crystal; space group; theory; remark; result
LaRh4Ge12; Im-3; a learned potential, which relaxed it where DFT didn't; -; "MLIP-relaxed volume 18.40 Å³/atom; MLIP formation energy of the MLIP-relaxed structure -0.283 eV atom⁻¹; ML-predicted energy above hull at the ML-relaxed geometry 163 meV/atom"
Cs2AgAlF6; R-3m; r2SCAN+rVV10; -; "highest zone-centre vibrational wavenumber excluding the longitudinal-optical (LO) shift 637 cm⁻¹; scattering efficiency S of the strongest band at Raman shifts above 50 cm⁻¹ 3.7 10⁻⁹ per cm and steradian; total Raman efficiency S_tot for shifts above 50 cm⁻¹ without LO lines 17.6 10⁻⁹ per cm and steradian; fraction of the total integrated Raman intensity in the strongest peak 21 %"
Li3CoF5; P3; harmonic phonons (r2SCAN+U, with PBEsol+U's Born charges); -; "softest zone-centre optic mode frequency (r²SCAN+U, negative when imaginary) 90 cm⁻¹; r2SCAN+U maximum zone-center phonon frequency without the nonanalytic correction 617 cm⁻¹; lowest phonon frequency at cell-doubling wave vectors (r2SCAN+U, negative if imaginary) 47 cm⁻¹; imaginary soft-mode frequency from r2SCAN with a Hubbard U correction (most negative value, 0 if none) 0 cm⁻¹; highest r2SCAN+U phonon frequency 637 cm⁻¹; r²SCAN+U mean phonon frequency ⟨ω⟩ 303 cm⁻¹"
Li2TlLuO4; I-4m2; DFT (r2SCAN); -; computed band gap E_g 0.97 eV
Pb3(BO3)2; R-3c; DFT (r2SCAN); without LO-TO splitting; top zone-centre optical mode 1191 cm⁻¹
YNi2Bi2; P-3m1; DFT (r2SCAN); -; net magnetic moment μ 0.00 μB/atom
Mg3ZrN; P3m1; isotropic Eliashberg theory in r2SCAN; -; isotropic Migdal–Eliashberg critical temperature 0.0 K
BaPtCl5; P-4m2; r2SCAN+D3; -; net magnetic moment μ 0.00 μB/atom